First-principles data

At the ωB97M-V//r²SCAN+rVV10 level, the reaction H2Se(g) → SeH* + H* (dissociative adsorption; SeH goes to the In atom and H to the P atom) at two bonded surface atoms (bare In and bare P) on clean InP(110) (1.47 nm² cell) (remark: not checked against measurements) shows an E_ads before reaction (negative = bound) of -0.77 eV and an energy change on going from the separated reactants to the product of -1.41 eV. According to rev-vdW-DF2//r²SCAN+rVV10, the reaction RuO4 → RuO3* + O* (dissociative adsorption) on clean Rh(111) (0.99 nm² cell) (remark: not checked against measurements; its electronic state is in doubt; r2SCAN+rVV10's magnetism here may be an artefact) has an E_ads before reaction (negative = bound) of -2.93 eV, an energy change on going from the separated reactants to the product of -3.30 eV and a reaction energy relative to the separated reactants, product at the best site found of -3.68 eV. At the rev-vdW-DF2//r²SCAN+rVV10 level, the reaction N-Ti(NH2)2(NMe2)* + NH3 → N-Ti(NH2)3* + HNMe2 (co-reactant's ligand exchange; following N-H* + Ti(NMe2)4 → N-Ti(NMe2)3* + HNMe2 and then N-Ti(NMe2)3* + NH3 → N-Ti(NH2)(NMe2)2* + HNMe2 and then N-Ti(NH2)(NMe2)2* + NH3 → N-Ti(NH2)2(NMe2)* + HNMe2; the grafted Ti is bonded to one NH of the surface) on β-Si3N4(0001) with 6.0 NH2 and 6.0 NH per nm² (1.50 nm² cell) (remark: not checked against measurements) shows an adsorption energy E_ads of the reactant (negative = exothermic) of -0.44 eV, a reaction energy after byproduct desorption, relative to the separated reactants of 0.28 eV, a pre-desorption reaction energy E_rxn (vs. separated reactants) of 0.22 eV and a volatile by-product desorption energy of 0.06 eV. At the rev-vdW-DF2//r²SCAN+rVV10 level, the reaction O-H* + AlCl3 → O-AlCl2* + HCl (first ligand exchange) on amorphous Ta2O5 with 4.7 OH per nm² (1.27 nm² cell) (remark: not checked against measurements; one patch of a glass that a learned potential made; other bonds change too) shows an E_ads before reaction (negative = bound) of -2.66 eV. At the r²SCAN+rVV10 level, the ligand transfer F* + Zn(C2H5)2 → C2H5* + ZnF(C2H5), which hands C2H5 to the added Zr atom (originally bonded to 6 F) on β-phase ZrF4(100) with a single added ZrF4 unit (1.54 nm² cell) (remark: not checked against measurements) shows an E_ads before reaction (negative = bound) of -0.82 eV, an energy of the adsorbed product state with respect to the separated reactants of -0.80 eV and a reaction energy from the separated reactants to the separated products, in the surface's lowest form found of 0.76 eV. According to r²SCAN+rVV10, the ligand transfer F* + Ga(CH3)3 → CH3* + GaF(CH3)2, which hands CH3 to a top La atom (originally bonded to 9 F) on LaF3(0001) (1.33 nm² cell) (remark: not checked against measurements) has an E_ads before reaction (negative = bound) of -1.08 eV and an energy of the adsorbed product state with respect to the separated reactants of 0.56 eV. At the HSE06-D3(BJ)//r²SCAN+rVV10 level, the etch step (*O)2SiF2 + CF3(g) → (*O)SiF2• + *OCF3 (CF3• breaking the Si-O back bond, from the O side; once the site has reacted with 1 HF) on amorphous-phase SiO2, θ(F) = 4.1 nm⁻² (at a site where one Si atom starts bonded to F at 1.56, F at 1.57, O at 1.60, O at 1.60 Å, 1.45 nm² cell) (remark: not checked against measurements; a structure isn't fully relaxed; one patch of a glass that a learned potential made; one site of one small amorphous model; the surface is metastable, as it has a lower form) shows an E_ads before reaction (negative = bound) of -0.22 eV and an energy change from the separated reactants to the product of 1.13 eV. At the rev-vdW-DF2//r²SCAN+rVV10 level, the reaction H(g) + Cl* → HCl(g) (abstraction by a radical) at a surface Sn atom next to Ge on (2×1) phase of Cl-covered Ge(001) (2.56 nm² cell) (remark: not checked against measurements) shows an E_ads before reaction (negative = bound) of -0.07 eV, a net reaction energy including product desorption, from separated reactants to separated products of -1.35 eV, a pre-desorption reaction energy, from separated reactants to adsorbed products of -1.65 eV and an energy of desorption of the gaseous product of 0.29 eV. At the r²SCAN+rVV10 level, the reaction N-H* + Ta(NtBu)(NEtMe)3 → N-Ta(NtBu)(NEtMe)2* + HNEtMe (first ligand exchange) on θ-TaN(0001), with a full layer of NH in the places of the next N (0.89 nm² cell) (remark: not checked against measurements; its electronic state is in doubt) shows an E_ads before reaction (negative = bound) of -1.42 eV, a net reaction energy including product desorption, from separated reactants to separated products of -0.48 eV, a reaction energy for the lowest-energy site found, between separated reactants and separated products of -1.46 eV and a pre-desorption reaction energy, from separated reactants to adsorbed products of -0.41 eV. At the rev-vdW-DF2//r²SCAN+rVV10 level, the reaction H2O(g) + Cl* → OH* + HCl(g) (exchange with a surface group; the molecule's H atom bonds to the surface group's Cl atom, and the rest of the molecule stays on the surface) at a surface Ga atom on (11-20) surface of GaN, otherwise clean (a neighbouring N bears H, 1.14 nm² cell) (remark: not checked against measurements) shows an adsorption energy E_ads of the reactant (negative = exothermic) of -1.56 eV and a reaction energy after byproduct desorption, relative to the separated reactants of 0.53 eV. According to HSE06-D3(BJ)//r²SCAN+rVV10, the reaction O-H* + TiF4 → O-TiF3* + HF (first ligand exchange) on hydroxylated m-HfO2(-111) slab carrying 2.3 terminal OH and 2.3 bridging OH groups per square nanometre (1.31 nm² cell) (remark: not checked against measurements) has an adsorption energy E_ads of the reactant (negative = exothermic) of -2.97 eV, a reaction energy after byproduct desorption, relative to the separated reactants of -2.02 eV, a pre-desorption reaction energy E_rxn (vs. separated reactants) of -2.59 eV and a volatile by-product desorption energy of 0.57 eV. According to HSE06-D3(BJ)//r²SCAN+rVV10, the etch step (*N)(*O)2SiF + HCl(g) → (*N)(*O)SiClF + *OH (HCl breaking the Si-O back bond) on Si2N2O (amorphous, surface groups per nm²: 1.7 NH2, 3.4 OH, 3.4 NH) (at the Si that starts bonded to F at 1.59, O at 1.62, O at 1.62 and N at 1.70 Å, whose 1.62 Å bond breaks, 1.18 nm² cell) (remark: not checked against measurements; a proton is already shared or passed in the adsorbed state; one patch of a glass that a learned potential made; one site of one small amorphous model; the surface is metastable, as it has a lower form) has an adsorption energy E_ads before reaction (negative = exothermic) of -0.72 eV.